Simulation summary

crystal & functional & remark & d$_{max}$(Pt-Cl) within the adsorbate [Å] \\
\hline
PtCl2(CO)2 adsorbed on Si-terminated PtSi(011) (axes b < a < c) & rev-vdW-DF2 & a pose with a barely broken bond is lower; some starts fell apart, so it may be short-lived & 2.65 \\